{"compound": "SiH2I2* on the Ni-terminated δ-Ni2Si(100) surface (axes b < a < c)", "method": "rev-vdW-DF2", "remark": "an adsorbate has partly split; some starts fell apart, so it may be short-lived", "minimum adsorbate–surface I–Ni distance [Å]": 2.60, "minimum adsorbate–surface Si–Ni distance [Å]": 2.22, "minimum adsorbate–surface H–Ni distance [Å]": 1.58, "largest I-Si bond length inside the adsorbate [Å]": 3.10, "largest Si-H bond length inside the adsorbate [Å]": 1.73}